## beta-iron(II) molybdate
r2SCAN+U results
E_f(V_O) at the surface: 4.21 eV

## LiAg7Al8O16 in P1
r2SCANh results
computed energy gap: 2.27 eV

## NbNiOs in P6_3/mmc
r2SCAN+rVV10 results
E_f: -0.30 eV/atom

## BaCu9Ga4 in I4/mcm
r²SCAN results
magnetic moment: 0.00 Bohr magnetons per atom

## BaBi3 in Pm-3m, (211) surface
r²SCAN results
specific surface energy: 0.36 J/m^2

## CeIrSi2 in Cmcm
r²SCAN results
V/N: 18.6 Å³ per atom

## NdBi2TiNbO9 in P21
HSE results
remark: 4f levels left out
computed energy gap: 3.89 eV

## SnTe5Y5 in C2/m, compare: mixture
LDA results
LDA equilibrium volume: 29.67 Å³ per atom
E_f (LDA): -1.379 eV/atom

## Au5CdCe in I-4m2
r²SCAN results
E_f: -0.50 eV/atom

## GeOsZr in P-62m
r²SCAN results
crystal elongation from the Wulff construction: 1
Wulff shape flatness: 1.12
surface energy weighted by Wulff facet area fractions: 1.895 J/m^2
formation energy of a 5 nm nanoparticle: -0.430 eV/atom
sphericity Ψ of the equilibrium particle shape: 0.92

## As4Se8Si in P-1
r2SCAN+rVV10 results
crystallographic density Dx: 4.38 g/cm³
E_compound − E_competing phases: 44 meV per atom
cohesive energy per atom: 3.15 eV/atom

## Si23Sn in Pm-3n
r²SCAN results
crystallographic density Dx: 2.39 g/cm³
E_compound − E_competing phases: 150 meV per atom
cohesive energy per atom: 4.46 eV/atom
DOS at the Fermi level: 0.19 per eV per atom